Computed values

In₂TiO₅ (indium titanate) (space group Pnma), holes; r2SCAN + SOC (remark: The holes are so heavy that they may hop rather than move in bands, which the calculation assumes); highest power factor over relaxation time (300 K) 18 ×10¹⁰ W/(m K² s); highest power factor over relaxation time (600 K) 22 ×10¹⁰ W/(m K² s); highest power factor over relaxation time (900 K) 24 ×10¹⁰ W/(m K² s)
WMo₃Te₂Se₆ (space group P3m1), holes; HSE06 + SOC; highest power factor over relaxation time (300 K) 8.7 ×10¹⁰ W/(m K² s); highest power factor over relaxation time (600 K) 14 ×10¹⁰ W/(m K² s); highest power factor over relaxation time (900 K) 17 ×10¹⁰ W/(m K² s)
Sr2CaTe3 (space group P-3m1), holes; r2SCAN + SOC; highest power factor over relaxation time (900 K) 23 ×10¹⁰ W/(m K² s)
Ge2As2Te5 (space group P-3m1), holes; r2SCAN + SOC (remark: The undoped crystal's own electrons and holes change the coefficient by 10 μV/K or more up to 10¹⁸ per cm³ at 300 K, up to 10¹⁹ at 600 K and up to 10²⁰ at 900 K, and the second set's often at heavier doping and lower temperature too. Those values, of which some even have their sign reversed, hang on the gap, and on giving electrons and holes the same relaxation time. r2SCAN usually makes a gap too narrow. HSE06 gives these bands a gap of 0.37 eV); highest power factor over relaxation time (900 K) 93 ×10¹⁰ W/(m K² s)
Ba₂B₁₀O₁₇ (space group P1̄), conduction-band electrons; r2SCAN + SOC; highest power factor over relaxation time (600 K) 4.9 ×10¹⁰ W/(m K² s); highest power factor over relaxation time (900 K) 6.6 ×10¹⁰ W/(m K² s)
Ba3La4O9 (space group R3), holes; r2SCAN + SOC; highest power factor over relaxation time (900 K) 14 ×10¹⁰ W/(m K² s)
C4H6FKN2O6S (space group P-1), holes; HSE06 + SOC (remark: The holes are so heavy that they may hop rather than move in bands, which the calculation assumes); highest power factor over relaxation time (600 K) 2.6 ×10¹⁰ W/(m K² s); highest power factor over relaxation time (900 K) 2.0 ×10¹⁰ W/(m K² s)
ZnIn₄P₄S (space group R3m), holes; HSE06 + SOC; highest power factor over relaxation time (with a coefficient of at least 100 microvolt per K, 300 K) 5.2 ×10¹⁰ W/(m K² s); highest power factor over relaxation time (with a coefficient of at least 100 microvolt per K, 900 K) 20 ×10¹⁰ W/(m K² s)
Ba₃LaScS₆ (space group R3̄c), holes; HSE06 + SOC; highest power factor over relaxation time (600 K) 21 ×10¹⁰ W/(m K² s); highest power factor over relaxation time (900 K) 27 ×10¹⁰ W/(m K² s)
CuIn₅Se₄S₄ (space group P4̄2m), holes; HSE06 + SOC; highest power factor over relaxation time (300 K) 15 ×10¹⁰ W/(m K² s)
CsAuCl₄ (cesium tetrachloroaurate(III)) (space group C2/c), holes; HSE06 + SOC; highest power factor over relaxation time (600 K) 19 ×10¹⁰ W/(m K² s)
AlPSe₄ (space group P4̄2c), holes; r2SCAN + SOC; highest power factor over relaxation time (300 K) 4.0 ×10¹⁰ W/(m K² s); highest power factor over relaxation time (600 K) 9.8 ×10¹⁰ W/(m K² s); highest power factor over relaxation time (900 K) 15 ×10¹⁰ W/(m K² s)